{"formula": "VCu3", "sg": "#221", "xc": "PET-OMat-S (machine-learned potential)", "speed of sound (longitudinal, polycrystalline) [km/s]": 4.190, "v_t (polycrystal) [km/s]": 1.486, "Debye temperature from elastic constants [K]": 214.0}
{"formula": "InGaTa2O8", "sg": "Cm", "xc": "hybrid DFT (HSE06)", "volume [Å3/atom]": 13}
{"formula": "Rb2CaMgSb2", "sg": "#115", "xc": "DFT-PBEsol", "remark": "doubtful", "mean high-frequency relative permittivity": 7.040, "zero-frequency electronic refractive index (directional average)": 2.653}
{"formula": "BiNbO4 (bismuth niobate)", "sg": "#13", "xc": "SevenNet-0 (machine-learned potential)", "frequency of the lowest Γ-point optical mode (negative values denote imaginary frequencies) [cm-1]": 47.32}
{"formula": "Ta2HfC", "sg": "#194", "case": "at 15 GPa", "xc": "DFT (r2SCAN)", "lattice parameter along the a axis [Å]": 3.045, "c-axis length [Å]": 14.84, "theoretical density [g/cm³]": 15.40, "mean NN distance [Å]": 2.376, "average Hf-site bond length (12 nearest neighbors) [Å]": 3.030}
{"formula": "VPt", "sg": "#129", "case": "on the lattice of VNi", "xc": "DFT (LDA)", "mean density of states in a window of roughly ±0.2 eV centred on E_F [states/eV per atom]": 0.735, "Fermi-surface average of v_F [10⁵ m/s]": 3.611}
{"formula": "Nb2Co3", "sg": "#139", "xc": "PET-OMat-S (machine-learned potential)", "frequency of the lowest Γ-point optical mode (negative values denote imaginary frequencies) [cm-1]": 115.1}
{"formula": "Ti3TaTl2C2", "sg": "#156", "case": "at 3 GPa", "xc": "PBEsol+DMFT", "maximum PM-phase persistent d-shell moment [μ_B]": 0.103, "largest instantaneous d-shell moment m_inst [μ_B]": 1.565, "mass enhancement m*/m": 1.082}
{"formula": "Ni8As2P", "sg": "#12", "xc": "HISS", "calculated band-gap energy [eV]": 0.0}
{"formula": "Ca4SbBr5", "sg": "#12", "xc": "HLE17", "calculated band-gap energy [eV]": 1.9}
{"formula": "YScGa2N4", "sg": "I-4m2", "xc": "mBJ", "m_h* (harmonic average over directions) [m₀]": 0.619, "median of the energy distribution of optical transitions [eV]": 6.468}
{"formula": "Sc7Ni2Te2", "sg": "#44", "case": "+3% uniaxial strain along [100]", "xc": "r²SCAN+rVV10", "mean density of states in a window of roughly ±0.4 eV centred on E_F [states/eV per atom]": 0.863, "strain energy E_s [meV per atom]": 5.625, "σ (uniaxial, tension positive) [GPa]": 2.646}
{"formula": "HoFe3Zn2", "sg": "#191", "xc": "PET-OMat-S (machine-learned potential)", "ΔE_f [eV/atom]": -0.1}
{"formula": "Mg2HfGeO6", "sg": "#146", "xc": "DFT (r2SCAN)", "volume [Å3/atom]": 10}
{"formula": "Ca2ScRuO6", "sg": "C2/m", "xc": "DFT-PBEsol", "ΔE_f [eV/atom]": -2.6}
{"formula": "Mg2SiGeP2As2", "sg": "#1", "case": "P1 order with 58% unlike pairs", "xc": "PBEsol+D3(BJ)", "average electron effective mass [m₀]": 0.56}